DFT results

With r2SCAN, we obtain for Pd2Pt3Cu4 (C2/m) an orbital-resolved DOS at EF for Pd 4d (eV⁻¹ per Pd atom) of 0.62, an orbital-resolved DOS at EF for Pt 5d (eV⁻¹ per Pt atom) of 1.02 and an orbital-resolved DOS at EF for Cu 3d (eV⁻¹ per Cu atom) of 0.31.

Calculations on tetragonal CaSr2Zn3 (P4/mmm) with r2SCAN yield an orbital-resolved DOS at EF for Sr 4d (eV⁻¹ per Sr atom) of 0.78, an orbital-resolved DOS at EF for Ca 3d (eV⁻¹ per Ca atom) of 0.65 and an orbital-resolved DOS at EF for Zn 3d (eV⁻¹ per Zn atom) of 0.005.

Calculations on LaNiPdGa (R3m) with r2SCAN yield an orbital-resolved DOS at EF for La 5d (eV⁻¹ per La atom) of 0.67, an orbital-resolved DOS at EF for La 4f (eV⁻¹ per La atom) of 0.10, an orbital-resolved DOS at EF for Ni 3d (eV⁻¹ per Ni atom) of 0.49, an orbital-resolved DOS at EF for Pd 4d (eV⁻¹ per Pd atom) of 0.18, an orbital-resolved DOS at EF for Ga 4s (eV⁻¹ per Ga atom) of 0.033 and an orbital-resolved DOS at EF for Ga 4p (eV⁻¹ per Ga atom) of 0.69.

Calculations on monoclinic BSe2Th3 (C2/m) with r2SCAN+rVV10 yield an orbital-resolved DOS at EF for Th 6d (eV⁻¹ per Th atom) of 0.44, an orbital-resolved DOS at EF for Th 5f (eV⁻¹ per Th atom) of 0.22, an orbital-resolved DOS at EF for B 2p (eV⁻¹ per B atom) of 0.10 and an orbital-resolved DOS at EF for Se 4p (eV⁻¹ per Se atom) of 0.045.

With r2SCAN+rVV10, we obtain for rhombohedral FeLa2Si (R3m) an orbital-resolved DOS at EF for La 5d (eV⁻¹ per La atom) of 0.71, an orbital-resolved DOS at EF for La 4f (eV⁻¹ per La atom) of 0.071, an orbital-resolved DOS at EF for Fe 3d (eV⁻¹ per Fe atom) of 0.76 and an orbital-resolved DOS at EF for Si 3p (eV⁻¹ per Si atom) of 0.21.

Calculations on VRhPt4 (Cmc21) with r2SCAN yield an orbital-resolved DOS at EF for V 3d (eV⁻¹ per V atom) of 0.89, an orbital-resolved DOS at EF for Rh 4d (eV⁻¹ per Rh atom) of 0.99 and an orbital-resolved DOS at EF for Pt 5d (eV⁻¹ per Pt atom) of 0.61.

Calculations on hexagonal Cu2HfZn (P63/mmc) with r2SCAN yield an orbital-resolved DOS at EF for Hf 5d (eV⁻¹ per Hf atom) of 1.09, an orbital-resolved DOS at EF for Cu 3d (eV⁻¹ per Cu atom) of 0.12 and an orbital-resolved DOS at EF for Zn 3d (eV⁻¹ per Zn atom) of 0.012.

With r2SCAN, we obtain for rhombohedral As3Ni2 (R-3c) an orbital-resolved DOS at EF for Ni 3d (eV⁻¹ per Ni atom) of 0.48, an orbital-resolved DOS at EF for As 4s (eV⁻¹ per As atom) of 0.063 and an orbital-resolved DOS at EF for As 4p (eV⁻¹ per As atom) of 0.36.